Ge1 Hf1 Pd1 in P6₃mc, neutral Hf-site vacancy (VHf), 36-atom cell, chemical potentials of the pure elements by TM (remark: doubtful: it includes the strain energy of another functional's geometry) → E_f 3.6 eV
Mo5 Ta2 Ti1 in I4/mmm, neutral Ti-on-Ta antisite defect (TiTa), 32-atom cell, chemical potentials of the pure elements by DFT-HSE06 (remark: doubtful: it includes the strain energy of another functional's geometry) → E_f 0.5 eV